First-principles data

r²SCAN gives SrPdTeO6 (P312) an electrons per atom (filled shells, O 2p) of 5.0 and a band centre from the valence band top (filled shells, O 2p) of -2.66 eV. r²SCAN predicts that monoclinic NaRaBO3 (C2/m) has an electron density of states mass of 0.45 m_e, an effective density of conduction states at 300 K of 7.7e+18 per cm³, a distance to the next conduction band of 1.99 eV, a hole mass of 8.2 m_e, a hole density of states mass of 13 m_e and an effective density of valence states at 300 K of 1.2e+21 per cm³. r²SCAN gives tetragonal CaSc3Pd4 (P4/mmm) a mean Bader basin volume (Ca) of 14.1 Å³, a mean Bader basin volume (Sc) of 10.8 Å³ and a mean Bader basin volume (Pd) of 26.0 Å³. r²SCAN predicts that monoclinic Mg2MnTiN4 (P2/m) has a mean spins with what they induce (Mn) of 3 μB. r²SCAN predicts that cubic MgRhCuZn (F-43m) has a states at the Fermi level per eV per atom of its element (Rh 4d) of 0.53, a states at the Fermi level per eV per atom of its element (Cu 3d) of 0.12 and a states at the Fermi level per eV per atom of its element (Zn 3d) of 0.011. r²SCAN gives trigonal BaAg2F6 (P-31m) a site moments (Ag) of 0.58 μB and a site moments (F) of 0.14 μB. r²SCAN predicts that monoclinic Mg3Au8 (C2/m) has a mean Bader basin volume (Mg) of 5.6 Å³ and a mean Bader basin volume (Au) of 21.7 Å³. r2SCAN+rVV10 predicts that monoclinic C6H7Br2NO (P21/c) has an electron mass (along b) of 1.5 m_e, an electron mass (at 3° from c) of 4.0 m_e and an electron mass (at 3° from the normal to the bc plane) of 26 m_e. r²SCAN predicts that cubic HfCoNiAl (F-43m) has an interband ε2 (0.5 eV) of 8.7, an interband ε2 (0.75 eV) of 12, an interband ε2 (1 eV) of 15, an interband ε2 (1.25 eV) of 16, an interband ε2 (1.5 eV) of 16 and an interband ε2 (2 eV) of 29. HSE predicts that monoclinic C16H11NOS (Cc) has a calculated least direct gap of 3.20 eV and a calculated band gap with spin-orbit coupling of 3.15 eV. r2SCAN+rVV10 gives the 119Sn Mössbauer parameters of monoclinic Li2SrSnBr6 (C2/c) an isomer shift against CaSnO3 or SnO2 (Sn) of 4.15 mm/s, a quadrupole splitting (Sn) of -0.17 mm/s, a field gradient Vzz (Sn) of 1.91 ×10²¹ V/m² and a field gradient's asymmetry (Sn) of 0.78. HSE predicts that KMnSb (P4/nmm) has a calculated least direct gap of 1.77 eV and a calculated band gap with spin-orbit coupling of 1.66 eV. r²SCAN predicts that tetragonal BaPtCm2O5 (P4/mbm) has a volume of 14.9 Å³ per atom. r²SCAN predicts that rhombohedral SrLa2ZrO6 (R3) has an elastic constant (C11) of 223 GPa, an elastic constant (C12) of 119 GPa, an elastic constant (C13) of 66.6 GPa, an elastic constant (C33) of 118 GPa, an elastic constant (C44) of 46.7 GPa and an elastic constant (C14) of 3.0 GPa. r²SCAN gives tetragonal Sr2IrPt3Sn4 (P-4m2) a volume of 22.8 Å³ per atom. r²SCAN predicts that Ca3PdGa3Si2 (P-62m) has an interband ε2 (0.5 eV) of 16, an interband ε2 (0.75 eV) of 16, an interband ε2 (1 eV) of 21, an interband ε2 (1.25 eV) of 32, an interband ε2 (1.5 eV) of 30 and an interband ε2 (2 eV) of 26. r²SCAN predicts that tetragonal Sm2CdGe2 (P4/mbm) has a wavelength (dip in reflectance) of 490 nm and a reflectance (dip in reflectance) of 48 %. r2SCAN+U gives monoclinic Fe2O(BO3) (Pc) a nearest neighbours (B–O) of 1.36 Å and a nearest neighbours (Fe–O) of 1.90 Å. r²SCAN gives trigonal La2Au6In (P-3m1) a unscreened plasma energy of free electrons of 4.35 eV, a least unscreened plasma energy over polarisations of 3.98 eV, a lowest plasmon of 10.87 eV, a plasmonic quality −ε1/ε2 at 633 nm of 0.41, a sunlight absorbed by an opaque piece of 35 % and a daylight through a 10 nm film of 29 %. r2SCAN+rVV10 gives CsYIn2Br6 (R3) an energy above hull of 72 meV/atom, a cohesive energy of 3.46 eV/atom and a density of 4.07 g/cm³. r²SCAN gives Ba5Al5Bi (P-6m2) a permittivity at 633 nm (ε1) of 2.4 and a permittivity at 633 nm (ε2) of 17. r²SCAN predicts that tetragonal Ta4Fe3Ru (P4/mmm) has a net magnetic moment of 0.47 μB per atom. r²SCAN predicts that hexagonal Hf2BiP (P63/mmc) has a wavelength (dip in reflectance) of 440 nm and a reflectance (dip in reflectance) of 42 %. r2SCAN+rVV10 predicts that rhombohedral YScSe3 (R3c) has a hole mass (in the ab plane) of 0.83 m_e and a hole mass (along c) of 0.36 m_e.